| crystal | space group | case | theory | result |
|---|---|---|---|---|
| VCr2Se2Te4 | C2/m | sheet, 1 layer | rVV10 | work function 5.12 eV |
| TiCo2Be | Fm-3m | W_Ti, 12.5% W doping | DFT-PBE | lattice constant a 5.592 Å; mean distance from the doped site to its 8 nearest neighbours 2.418 Å; change in volume per atom 0.511 % |